single Mo atom adsorbed on bare Si(100) in the p(2×2) asymmetric-dimer reconstruction / r2SCAN+rVV10 (remark: probably depends on the cell's size) / shortest adatom–Si bond length at the saddle point of the hop with the lowest activation energy 2.47 Å / height above the topmost atom of the clean surface at the saddle point of the lowest-barrier hop 1.31 Å / Bader charge at the saddle point for the most favorable hop 0.37 e / absolute Hirshfeld spin moment of the adatom at the saddle point of the easiest hop 3.70 Bohr magnetons